DFT results

Calculations on dissociation of adsorbed SiH3N(CH3)2 into SiH2N(CH3)2* and H* on the Ru/Si-terminated (110) surface of CsCl-type RuSi at an extra Si precoverage of 14.4 nm⁻² (A = 0.97 nm²) with rev-vdW-DF2 (remark: this method missed its lab check on clean surfaces' barriers; the surface itself rearranges) yield an activation barrier from the adsorbed reactant of 0.84 eV and an energy of the transition state relative to the gas-phase reactant of 0.16 eV.

With r²SCAN ΔSCF on r²SCAN+rVV10 geometries, we obtain for an F atom (in C5HF6O2, which has no bond to the surface; bonded to C; one of 6 alike) of reacted hexafluoroacetylacetone (enol) (split into C5HF6O2 (with no bond to the surface) and H (on O)) on GaN(0001) with 75% OH and 25% H2O on the top-layer Ga sites (surface coverage 0.95 nm⁻²) (remark: its lab check passed, but had no case like this; the slab has an unscreened polarization field; the surface is metastable, as it has a lower form; the slab's own field lowers the top's lines by roughly 0.2 eV against the substrate's; other products may be lower) a core-level F 1s binding energy (from the vacuum level of the adsorbate-free surface, calibrated to one measured line) of 692.90 eV.

Calculations on GaP (F-43m) with Te replacing 3.12% of the P atoms (7.7×10²⁰ cm⁻³) (periodic dopants in charge state q = 0, undoped lattice parameters from r2SCAN, w/o SOC) with TASK on r²SCAN geometries (remark: the same calculation in HSE06 missed its lab check) yield an optical effective mass (undoped host with as many electrons in rigid bands) of 0.402 m_e and a unscreened plasma energy (undoped host with as many electrons in rigid bands) of 1.63 eV.

Calculations on an O atom (of a hydroxyl; neighbours Ga at 1.89 Å (which has 4 O), Ga at 1.92 Å (4 O); H at 0.973 Å; 0.97 Å from the defect) at interstitial H (charge +1; as a hydroxyl; nearest metals Ga at 2.4 Å, Ga at 2.5 Å, Ga at 2.7 Å, Ga at 3.0 Å and Ga at 3.5 Å) in glassy Ga2O3 with LAK on r²SCAN geometries (remark: such values missed their lab check; a learned potential made the glass; includes a lasting rearrangement of the glass; the sign means little, as η is near 1) yield a quadrupole coupling C_Q of ¹⁷O of 7.10 MHz and a field-gradient asymmetry η of 0.97.

With r²SCAN on HSE06 geometries, we obtain for Au_Hf in ordered Hf0.5Zr0.5O2 (#7) (polar orthorhombic phase, Hf and Zr in alternate (001) planes, charge -2, spin 1/2, about C1 symmetry, nucleus: O with 1 Hf at 2.01 Å, 1 Zr at 2.10 Å and 1 Au at 2.16 Å, 2.16 Å from the atom with the most spin) (remark: in a test radical the isotropic part was over 25% off the all-electron value) an isotropic ¹⁷O hyperfine coupling a of -74.1 MHz and an axial ¹⁷O hyperfine coupling b (A∥ = a + 2b) of -19.0 MHz.

Calculations on one impact of a neutral 25 eV Ar atom on low-quartz SiO2(0001) with 9.7 geminal silanol groups per square nanometre (incident along the normal, aimed at a point 0.1 Å from the highest Si atom, on a line that passes 1.36 Å from O at the top and 1.42 Å from O 0.2 Å below the top, slab at 0 K, at the moment of the greatest force on the projectile) with PBEsol on r²SCAN geometries (remark: not checked against measurements; one trajectory, not a mean) yield a potential energy (relative to the slab at rest and the projectile far away) of 10.31 eV.

Calculations on Pt_Sc in cubic scandium sesquioxide (at the 24d position, 6 × O at ⟨d⟩ = 2.12 Å, all Δμ = 0 relative to the elements) with rev-vdW-DF2 with HSE06 band edges (remark: not checked against measurements) yield a formation energy with Fermi level in mid gap of 9.35 eV and a most stable charge with Fermi level in mid gap of -1 e.

With r²SCAN+rVV10, we obtain for Nb cluster with 4 atoms on a free-standing MoS2 single layer containing V_S at one in 16 top S sites (putative global minimum, unreacted with the surface) (remark: this method missed its lab check; each separated part has a vacancy of its own; rests on an intact structure that is metastable against reacting with the surface; the flat form isn't level) a binding energy per atom against isolated adatoms (positive if bound) of -0.63 eV, an energy to detach one atom as an isolated adatom of -0.20 eV and an energy to split into adsorbed clusters of 2 and 2 atoms of -0.36 eV.